Calculated properties

## vacancy-compensated Ba-doped ZrO2 (monoclinic, P21/c) with 3.12% Ba on cation sites and 1.56% vacancies on O sites, 0 GPa, Zr31BaO63 quasirandom supercell, single configuration
r2SCAN+rVV10 results
monoclinic angle: 98.8 degrees
volume per cation site: 35.25 Å³

## vacancy-compensated Sr-doped HfO2 (monoclinic, P21/c) with 3.12% Sr on cation sites and 1.56% vacancies on O sites, -2% biaxial strain relative to the polar phase's (001) plane, lowest-energy orientation for this phase, one Hf31SrO63 SQS cell
r2SCAN+rVV10 results
monoclinic angle: 97.9 degrees
volume per cation site: 33.46 Å³
mean in-plane stress (positive if tensile): -9.7 GPa